First-principles data

crystal, space group, functional, result
Ba2In2MgP4, C2/m, r2SCAN+rVV10 shifted to the HSE06 gap, n_∞ 3.08; electronic dielectric constant 9.50; refractive index at a wavelength of 589 nm 3.60; Δn (long-wavelength limit) 0.155; birefringence at a wavelength of 589 nm 0.254; energy at which direct absorption first reaches 1 per micrometre 1.80 eV
C13H8Co2MoO7, P-1, r2SCAN+rVV10 shifted to the HSE06 gap, n_∞ 2.16; electronic dielectric constant 4.65; refractive index at a wavelength of 589 nm 2.39; Δn (long-wavelength limit) 0.065; birefringence at a wavelength of 589 nm 0.149; energy at which direct absorption first reaches 1 per micrometre 2.48 eV
Ag2CaF8Ru, P2/m, r2SCAN shifted to the HSE06 gap, n_∞ 1.83; electronic dielectric constant 3.36; refractive index at a wavelength of 589 nm 2.48; Δn (long-wavelength limit) 0.318; birefringence at a wavelength of 589 nm 1.351; energy at which direct absorption first reaches 1 per micrometre 2.13 eV
S3SnSr, Pnma, r2SCAN shifted to the HSE06 gap, n_∞ 2.62; electronic dielectric constant 6.88; refractive index at a wavelength of 589 nm 3.00; Δn (long-wavelength limit) 0.123; birefringence at a wavelength of 589 nm 0.453; energy at which direct absorption first reaches 1 per micrometre 1.98 eV
ilmenite-type MnO3V, P-1, r2SCAN+U shifted to the HSE06 gap, n_∞ 2.41; electronic dielectric constant 5.79; refractive index at a wavelength of 589 nm 2.61; Δn (long-wavelength limit) 0.351; birefringence at a wavelength of 589 nm 0.464; energy at which direct absorption first reaches 1 per micrometre 2.72 eV
Cd2Cl9Cs3Pb, P-3m1, r2SCAN+rVV10 shifted to the HSE06 gap, n_∞ 1.84; electronic dielectric constant 3.38; refractive index at a wavelength of 589 nm 1.89; Δn (long-wavelength limit) 0.006; birefringence at a wavelength of 589 nm 0.007; Abbe value 23
RbYSe2, P63/mmc, r2SCAN+rVV10 shifted to the HSE06 gap, n_∞ 2.24; electronic dielectric constant 5.03; refractive index at a wavelength of 589 nm 2.38; Δn (long-wavelength limit) 0.089; birefringence at a wavelength of 589 nm 0.121; Abbe value 12
F6Li2Na2Ni, P-31m, r2SCAN+U shifted to the HSE06 gap, n_∞ 1.40; electronic dielectric constant 1.97; refractive index at a wavelength of 589 nm 1.41; Δn (long-wavelength limit) 0.004; birefringence at a wavelength of 589 nm 0.004; Abbe value 91
AlB12H12, P-1, r2SCAN+rVV10 shifted to the HSE06 gap, n_∞ 1.98; electronic dielectric constant 3.90; refractive index at a wavelength of 589 nm 2.17; Δn (long-wavelength limit) 0.130; birefringence at a wavelength of 589 nm 0.386; energy at which direct absorption first reaches 1 per micrometre 2.12 eV
β-Mo2NdO8Rb, -, r2SCAN shifted to the HSE06 gap, n_∞ 1.91; electronic dielectric constant 3.65; refractive index at a wavelength of 589 nm 1.95; Δn (long-wavelength limit) 0.018; birefringence at a wavelength of 589 nm 0.017; Abbe value 30
AlK3O8P2, C2/m, r2SCAN shifted to the HSE06 gap, n_∞ 1.60; electronic dielectric constant 2.56; refractive index at a wavelength of 589 nm 1.61; Δn (long-wavelength limit) 0.018; birefringence at a wavelength of 589 nm 0.019; Abbe value 86
BKO14S4, Cc, r2SCAN shifted to the HSE06 gap, n_∞ 1.53; electronic dielectric constant 2.34; refractive index at a wavelength of 589 nm 1.54; Δn (long-wavelength limit) 0.014; birefringence at a wavelength of 589 nm 0.015; Abbe value 80
AgF6NiRu, P-31c, r2SCAN+U shifted to the HSE06 gap, n_∞ 1.64; electronic dielectric constant 2.69; refractive index at a wavelength of 589 nm 1.67; Δn (long-wavelength limit) 0.041; birefringence at a wavelength of 589 nm 0.042; energy at which direct absorption first reaches 1 per micrometre 2.76 eV
ordered CsI0.8Cl0.2, Immm, r2SCAN+rVV10 shifted to the HSE06 gap, n_∞ 1.68; electronic dielectric constant 2.83; refractive index at a wavelength of 589 nm 1.72; Δn (long-wavelength limit) 0.005; birefringence at a wavelength of 589 nm 0.005; Abbe value 29
Ca2CuFeO3S, P4/nmm, r2SCAN shifted to the HSE06 gap, n_∞ 2.28; electronic dielectric constant 5.20; refractive index at a wavelength of 589 nm 2.40; Δn (long-wavelength limit) 0.097; birefringence at a wavelength of 589 nm 0.136; energy at which direct absorption first reaches 1 per micrometre 2.78 eV
Gd2O9W2, P21/c, r2SCAN shifted to the HSE06 gap, n_∞ 2.19; electronic dielectric constant 4.78; refractive index at a wavelength of 589 nm 2.24; Δn (long-wavelength limit) 0.101; birefringence at a wavelength of 589 nm 0.117; Abbe value 28